First-principles data

r²SCAN+rVV10 gives RuO4 adsorbed on diamond(100)-(2×1), with one H on each dimer atom (coverage 0.99 per nm², intact) (remark: not checked against measurements; the gap nearly closes, so it's sensitive to the cell and method) an energy of adsorption, negative when adsorption is favorable of -0.45 eV.
ωB97M-V//r²SCAN+rVV10 predicts that α-quartz SiO₂(0001) (9.7 geminal silanols per nm²) with adsorbed HCl (molecular adsorption, coverage 0.70 nm⁻²) (remark: the same calculation in r2SCAN+rVV10 missed its lab check) has an energy of adsorption, negative when adsorption is favorable of -0.19 eV.
ωB97M-V//r²SCAN+rVV10 gives Ru(EtCp)2 adsorbed on β-Si3N4(0001) with 6.0 NH2 and 6.0 NH per nm² (coverage 0.67 per nm², intact) (remark: not checked against measurements) an energy of adsorption, negative when adsorption is favorable of -0.85 eV.
rev-vdW-DF2//r²SCAN+rVV10 gives hexafluoroacetylacetone (enol) adsorbed on bare α-Al2O3(0001) (molecular adsorption, coverage 0.73 nm⁻²) (remark: not checked against measurements; at best metastable, as a reacted form is lower in r2SCAN+rVV10; a bond of the surface opens) an energy of adsorption, negative when adsorption is favorable of -1.35 eV.
RPBE//rev-vdW-DF2 gives the WOF₃ adsorbate on W(110) (remark: the same calculation in rev-vdW-DF2 missed its lab check) an Ead (negative = bound) of -3.29 eV and an energy of formation from W(s), HF(g), H₂O(g) and H₂(g) of -3.46 eV.
r²SCAN+rVV10 predicts that ethyl alcohol adsorbed on an uncovered platinum (111) surface (molecular adsorption, coverage 0.94 nm⁻²) (remark: this method missed its lab check) has an energy of adsorption, negative when adsorption is favorable of -0.83 eV.
ωB97M-V//r²SCAN+rVV10 predicts that CF₄/a-InGaZnO₄ with 6.9 surface OH groups per nm² (molecular adsorption, coverage 0.86 nm⁻²) (remark: not checked against measurements; one small patch, and a learned potential made the glass; the surface is metastable, as it has a lower form) has an energy of adsorption, negative when adsorption is favorable of -0.33 eV.
r²SCAN+rVV10//rev-vdW-DF2 predicts that MoF6 adsorbed on Mo(110) precovered with 10.7 H per nm² (1.12 nm² cell) (remark: the same calculation in rev-vdW-DF2 missed its lab check on clean surfaces; a bond is so stretched that an adsorbate may be little more than its pieces; an adsorbed state may be short-lived; a ligand has nearly left the adsorbed molecule) has an Ead (negative = bound) of -2.74 eV.